At the PBEsol level, H at the Σ9 (221)[1-10] symmetric tilt grain boundary in fcc Rh (1.15 solute atoms per nm²) (remark: the same calculation in r2SCAN missed its lab check) shows a segregation energy from its most stable site in bulk Rh (negative if bound) (most stable site) of -0.34 eV.